DFT results

Calculations on an Ag atom occupying a Zn lattice site (AgZn) in ordered Mg0.5Zn0.5Se in Pmn2_1 with r2SCAN+rVV10, against HSE06's band edges yield an energy of the defect's acceptor level (E_VBM = 0) of 1.05 eV and a trap depth of the deepest defect level, relative to the nearest band edge of 1.05 eV.

With r2SCAN, against HSE06's band edges, we obtain for an interstitial Mg atom (Mg_i) in Al2SnO4 in Ama2 an energy of the defect's acceptor level (E_VBM = 0) of 3.90 eV and a trap depth of the deepest defect level, relative to the nearest band edge of 1.76 eV.

With r2SCAN+rVV10, against HSE06's band edges, we obtain for Ge on As's site in MgCdSn2As4 in I-4 an energy of the defect's acceptor level (E_VBM = 0) of 0.26 eV and a trap depth of the deepest defect level, relative to the nearest band edge of 0.26 eV.

With a hydrogen-like model (on r2SCAN's band mass), we obtain for a Mg atom occupying an In lattice site (MgIn) in wurtzite InP in P6_3mc (remark: a hydrogen-like estimate) an energy of the defect's acceptor level (E_VBM = 0) of 0.06 eV and a trap depth of the deepest defect level, relative to the nearest band edge of 0.06 eV.

Calculations on a substitutional aluminum impurity at the bismuth site in SnBi12O20 in I23, cubic with r2SCAN, against HSE06's band edges yield an energy of the defect's acceptor level (E_VBM = 0) of 2.65 eV, a trap depth of the deepest defect level, relative to the nearest band edge of 0.86 eV, a defect luminescence band maximum of 1.20 eV and a classical barrier for nonradiative carrier capture of 0.34 eV.

With r2SCAN+rVV10, against HSE06's band edges, we obtain for a Mg atom occupying an In lattice site (MgIn) in Ba4In2Te2Se5 in P4/mbm an energy of the defect's acceptor level (E_VBM = 0) of 0.36 eV and a trap depth of the deepest defect level, relative to the nearest band edge of 0.36 eV.

With r2SCAN, against HSE06's band edges, we obtain for an interstitial Na atom (Na_i) in AgZn3InS5 in P1 an energy of the defect's acceptor level (E_VBM = 0) of 2.40 eV.

With r2SCAN, against HSE06's band edges, we obtain for an interstitial F atom (F_i) in ordered Mg0.25Cd0.75O in P-43m an energy of the defect's acceptor level (E_VBM = 0) of 0.86 eV and a trap depth of the deepest defect level, relative to the nearest band edge of 0.86 eV.

With a hydrogen-like model (on r2SCAN+rVV10's band mass), we obtain for Ga on Si's site in Ag2SiSe3 in Cmc21 (remark: a hydrogen-like estimate) an energy of the defect's acceptor level (E_VBM = 0) of 0.11 eV and a trap depth of the deepest defect level, relative to the nearest band edge of 0.11 eV.

Calculations on Sr on Sc's site in Sc2O3 in R-3c with r2SCAN, against HSE06's band edges yield an energy of the defect's acceptor level (E_VBM = 0) of 1.24 eV, a defect luminescence band maximum of 3.58 eV and a classical barrier for nonradiative carrier capture of 2.64 eV.

Calculations on an Au atom occupying a Mg lattice site (AuMg) in ordered Mg0.2Zn0.8Te in P3m1 with r2SCAN+rVV10, against HSE06's band edges yield an energy of the defect's acceptor level (E_VBM = 0) of 0.76 eV and a trap depth of the deepest defect level, relative to the nearest band edge of 0.76 eV.

Calculations on K on Pb's site in Pb3TiO5 in P21 with r2SCAN, against HSE06's band edges yield an energy of the defect's acceptor level (E_VBM = 0) of 0.64 eV, a trap depth of the deepest defect level, relative to the nearest band edge of 0.64 eV, a defect luminescence band maximum of 2.13 eV and a classical barrier for nonradiative carrier capture of 1.45 eV.

With r2SCAN+rVV10, against HSE06's band edges, we obtain for a Na atom occupying a Cd lattice site (NaCd) in CdAlAsSe in R3m an energy of the defect's acceptor level (E_VBM = 0) of 0.61 eV and a trap depth of the deepest defect level, relative to the nearest band edge of 0.61 eV.

With r2SCAN, against HSE06's band edges, we obtain for a P atom occupying a Se lattice site (PSe) in ordered Mg0.5Zn0.5Se0.5S0.5 in P3m1 an energy of the defect's acceptor level (E_VBM = 0) of 0.99 eV and a trap depth of the deepest defect level, relative to the nearest band edge of 0.99 eV.

With r2SCAN, against HSE06's band edges, we obtain for interstitial Se in B-Nb2O5 in C2/c an energy of the defect's acceptor level (E_VBM = 0) of 3.78 eV and a trap depth of the deepest defect level, relative to the nearest band edge of 1.80 eV.

With r2SCAN+rVV10, against HSE06's band edges, we obtain for a Sb atom occupying a Te lattice site (SbTe) in Cd4BeTe5 in I-4 an energy of the defect's acceptor level (E_VBM = 0) of 0.56 eV and a trap depth of the deepest defect level, relative to the nearest band edge of 0.56 eV.

With r2SCAN, against HSE06's band edges, we obtain for Ge on P's site in BeP2 in C2/c an energy of the defect's acceptor level (E_VBM = 0) of 0.87 eV and a trap depth of the deepest defect level, relative to the nearest band edge of 0.68 eV.

With r2SCAN+rVV10, against HSE06's band edges, we obtain for a Cu atom occupying a Be lattice site (CuBe) in CdBe4Te5 in I-4m2 an energy of the defect's acceptor level (E_VBM = 0) of 0.46 eV and a trap depth of the deepest defect level, relative to the nearest band edge of 0.46 eV.

With r2SCAN+rVV10, against HSE06's band edges, we obtain for an Ag atom occupying a Cd lattice site (AgCd) in ordered Mg0.5Cd0.5Te0.25Se0.75 in C2 an energy of the defect's acceptor level (E_VBM = 0) of 1.03 eV, a trap depth of the deepest defect level, relative to the nearest band edge of 1.03 eV, a defect luminescence band maximum of 1.11 eV and a classical barrier for nonradiative carrier capture of 1.30 eV.

With r2SCAN, against HSE06's band edges, we obtain for Cu on Zn's site in ZnAlPS in R3m an energy of the defect's acceptor level (E_VBM = 0) of 1.00 eV and a trap depth of the deepest defect level, relative to the nearest band edge of 1.00 eV.

With r2SCAN, against HSE06's band edges, we obtain for an Al atom occupying a Ni lattice site (AlNi) in Mg6NiO8 in Fm-3m an energy of the defect's acceptor level (E_VBM = 0) of 1.25 eV, a trap depth of the deepest defect level, relative to the nearest band edge of 1.25 eV, a defect luminescence band maximum of 1.00 eV and a classical barrier for nonradiative carrier capture of 0.27 eV.

With r2SCAN, against HSE06's band edges, we obtain for a Lu atom occupying a Ti lattice site (LuTi) in LiNbO3-type ZnTiO3 in R3c an energy of the defect's acceptor level (E_VBM = 0) of 0.47 eV and a trap depth of the deepest defect level, relative to the nearest band edge of 0.47 eV.

With r2SCAN, against HSE06's band edges, we obtain for a Cr atom occupying a Si lattice site (CrSi) in zincblende Ge0.5Si0.5 an energy of the defect's acceptor level (E_VBM = 0) of 0.69 eV and a trap depth of the deepest defect level, relative to the nearest band edge of 0.41 eV.

With r2SCAN, against HSE06's band edges, we obtain for Ag on Zn's site in Zn3BeSe4 in P-43m an energy of the defect's acceptor level (E_VBM = 0) of 0.88 eV and a trap depth of the deepest defect level, relative to the nearest band edge of 0.88 eV.